- SrY3In4 [P4/mmm]: r2SCAN meta-GGA colour CIELAB (L*) 83, colour CIELAB (a*) -2, colour CIELAB (b*) -1, colour CIELAB (C*) 3
- Nb5Al2C3 [R-3m]: r2SCAN meta-GGA colour CIELAB (L*) 77, colour CIELAB (a*) 2, colour CIELAB (b*) 3, colour CIELAB (C*) 4
- trigonal Ni2AuSe3 [P-3m1, No. 164]: r2SCAN meta-GGA colour CIELAB (L*) 81, colour CIELAB (a*) 1, colour CIELAB (b*) 3, colour CIELAB (C*) 3
- orthorhombic TbAsSe [Pnma, No. 62]: r2SCAN meta-GGA colour CIELAB (L*) 72, colour CIELAB (a*) -1, colour CIELAB (b*) 10, colour CIELAB (C*) 10
- cubic SmCu4Ag [F-43m, No. 216]: r2SCAN meta-GGA colour CIELAB (L*) 81, colour CIELAB (a*) -3, colour CIELAB (b*) 6, colour CIELAB (C*) 6
- orthorhombic Y6Pd5Cu [Cmmm, No. 65]: r2SCAN meta-GGA colour CIELAB (L*) 75, colour CIELAB (a*) 5, colour CIELAB (b*) 18, colour CIELAB (C*) 19
- tetragonal Y2Ni4CuP3 [P-4m2, No. 115]: r2SCAN meta-GGA colour CIELAB (L*) 72, colour CIELAB (a*) 4, colour CIELAB (b*) 4, colour CIELAB (C*) 6
- orthorhombic Ca4Cu3Ag [Pmm2, No. 25]: r2SCAN meta-GGA colour CIELAB (L*) 86, colour CIELAB (a*) -5, colour CIELAB (b*) 9, colour CIELAB (C*) 10
- Y3PdAl2 [P4/mmm]: r2SCAN meta-GGA colour CIELAB (L*) 80, colour CIELAB (a*) -1, colour CIELAB (b*) 4, colour CIELAB (C*) 4
- CaZnSn [P63mc]: r2SCAN meta-GGA colour CIELAB (L*) 85, colour CIELAB (a*) -7, colour CIELAB (b*) 2, colour CIELAB (C*) 7
- TaWGe [P-62m]: r2SCAN meta-GGA colour CIELAB (L*) 80, colour CIELAB (a*) -3, colour CIELAB (b*) 2, colour CIELAB (C*) 4
- cubic Ga4SnBi [F-43m, No. 216]: r2SCAN meta-GGA colour CIELAB (L*) 96, colour CIELAB (a*) 0.00, colour CIELAB (b*) 0.00, colour CIELAB (C*) 0.00